Calculated properties

[DFT-PBEsol] aluminum in Fm3̄m, Mo_Al at the 1/2⟨110⟩ edge dislocation, 1/2⟨110⟩(111) slip system, dislocation line along ⟨112⟩, one defect every 9.8 Å along the dislocation: shortest interatomic distance to Mo in the bulk crystal = 2.77 angstrom, q_Löwdin(Mo), bulk = 0.13 e
[DFT (r2SCAN)] additional molybdenum atom in the amorphous La₂O₃ matrix, charge state +5, averaged over the lowest-energy site in each cell (remark: this method missed its lab check; a learned potential made the glass): nearest-neighbor distance of Mo = 1.87 angstrom
[DFT (r2SCAN)] additional molybdenum atom in the amorphous Zr₂Al₂O₇ matrix, charge state +1, averaged over the lowest-energy site in each cell (remark: this method missed its lab check; a learned potential made the glass): nearest-neighbor distance of Mo = 2.04 angstrom
[DFT (r2SCAN)] interstitial Mo in Si-rich a-SiN:H (13 at.% H), charge state +4, averaged over the lowest-energy site in each cell (remark: this method missed its lab check; the glass is a bond-switching model; charge or spin leaves the guest in some cells): nearest-neighbor distance of Mo = 1.82 angstrom